First-principles data

zinc-blende AlAs (F-43m) / DFT (r2SCAN) / C11: 117 GPa / C12: 55.7 GPa / C44: 58.4 GPa; vs observed: C11 119.9 GPa (zincblende), C12 57.5 GPa (zincblende), C44 57.2 GPa (zinc blende, 300 K)
Sr4BiPO (I4mm) / r²SCAN+rVV10 and r²SCAN / C11: 93.4 GPa / C12: 27.4 GPa / C13: 23.5 GPa / C33: 79.9 GPa / C44: 27.7 GPa / C66: 34.1 GPa
ZnMnAl4Se8 (C2) / r²SCAN and HSE06 / C44: 34.9 GPa / C55: 16.1 GPa / C66: 35.1 GPa / C15: -1.3 GPa / C25: 0.0 GPa / C35: 1.3 GPa
Be(H2PO2)2 (P41212) / r²SCAN+rVV10 and r²SCAN / C11: 38.5 GPa / C12: 25.5 GPa / C13: 17.5 GPa / C33: 24.8 GPa / C44: 14.5 GPa / C66: 9.2 GPa
ZnCdGe2As4 (I-4) / DFT (r2SCAN) / C16: -0.1 GPa
GaDy3O6 (Cmc2_1) / DFT (r2SCAN) / C11: 275 GPa / C12: 86.4 GPa / C13: 98.2 GPa / C22: 261 GPa / C23: 96.5 GPa / C33: 321 GPa
Te2SO7 (Pmn2_1) / r²SCAN+rVV10 and r²SCAN / C11: 115 GPa / C12: 54.5 GPa / C13: 27.5 GPa / C22: 97.2 GPa / C23: 26.3 GPa / C33: 40.8 GPa
NaH6TeO6F (R3) / r²SCAN+rVV10 and r²SCAN / C15: -3.9 GPa
IO2F (P2_12_12_1) / r²SCAN+rVV10 and r²SCAN / C44: 26.8 GPa / C55: 24.5 GPa / C66: 29.7 GPa
ZnTlPO4 (P2_1) / DFT (r2SCAN) / C44: 23.9 GPa / C55: 20.1 GPa / C66: 16.3 GPa / C15: -3.1 GPa / C25: 4.9 GPa / C35: -4.0 GPa
NiS3O9 (Cc) / r²SCAN+U and HSE06 / C44: 17.0 GPa / C55: 23.1 GPa / C66: 7.0 GPa / C15: -1.6 GPa / C25: -3.2 GPa / C35: 6.7 GPa
CaSrSeS (R3m) / r²SCAN+rVV10 and r²SCAN / C11: 98.9 GPa / C12: 27.7 GPa / C13: 35.2 GPa / C33: 92.8 GPa / C44: 44.7 GPa / C14: 11.0 GPa
AgBO2 (Cc) / DFT (r2SCAN) / C11: 14.7 GPa / C12: 16.9 GPa / C13: 23.8 GPa / C22: 53.6 GPa / C23: 24.6 GPa / C33: 151 GPa
ZnCuLaP2 (P3m1) / DFT (r2SCAN) / C11: 173 GPa / C12: 40.7 GPa / C13: 52.6 GPa / C33: 178 GPa / C44: 20.4 GPa / C14: 10.0 GPa
Ag2TeS3 (Cc) / DFT (r2SCAN) / C11: 55.8 GPa / C12: 29.3 GPa / C13: 16.8 GPa / C22: 62.3 GPa / C23: 23.3 GPa / C33: 38.9 GPa
Al2Te2Se (Imm2) / r²SCAN+rVV10 and r²SCAN / C11: 76.2 GPa / C12: 5.6 GPa / C13: 17.2 GPa / C22: 82.5 GPa / C23: 18.5 GPa / C33: 37.6 GPa
TiIn2MgO6 (R3) / DFT (r2SCAN) / C15: 2.3 GPa
NaBa4CuO10C2 (I-42m) / DFT (r2SCAN) / C11: 147 GPa / C12: 49.5 GPa / C13: 40.3 GPa / C33: 139 GPa / C44: 19.9 GPa / C66: 52.1 GPa
SrLiB3S6 (Cc) / DFT (r2SCAN) / C11: 62.0 GPa / C12: 23.0 GPa / C13: 16.3 GPa / C22: 54.7 GPa / C23: 15.6 GPa / C33: 27.1 GPa
NiMgP2O7 (C2) / PBEsol+U / C46: 1.4 GPa
Al3LaCaO7 (Cmm2) / DFT (r2SCAN) / C11: 215 GPa / C12: 69.2 GPa / C13: 64.1 GPa / C22: 247 GPa / C23: 79.1 GPa / C33: 200 GPa
AgAlO2 (Pna21) / DFT (r2SCAN) / C11: 137 GPa / C12: 94.1 GPa / C13: 96.0 GPa / C22: 188 GPa / C23: 116 GPa / C33: 192 GPa
Li2O2 (P-62m) / DFT (r2SCAN) / C11: 181 GPa / C12: 50.2 GPa / C13: 5.9 GPa / C33: 256 GPa / C44: 20.5 GPa
Be2PN3 (Cmc2_1) / DFT (r2SCAN) / C44: 180 GPa / C55: 165 GPa / C66: 189 GPa